Simulation summary

[r2SCAN] Sr3HfTiO7 (I4mm), +2.4% biaxial strain in the (001) plane: unit-cell edge length a = 4.115 Å, c = 20.30 Å, ρ = 5.811 g/cm³, average distance from each atom to its closest neighbor = 2.143 Å, shortest Sr nearest-neighbour distance = 2.422 Å, d_max from Sr to its first coordination shell = 2.921 Å